DFT results

orthorhombic TiNaF₄ (Pbcn) | r2SCAN | net magnetic moment μ: 0.00 Bohr magnetons per atom
orthorhombic PdLi₂O₂ (Immm) | PBE | net magnetic moment μ: 0.00 Bohr magnetons per atom
BAsS4 (I-4) | r2SCAN | net magnetic moment μ: 0.00 Bohr magnetons per atom
monoclinic C₂H₂NCl₂ (C2/m) | r²SCAN+D4 | net magnetic moment μ: 0.00 Bohr magnetons per atom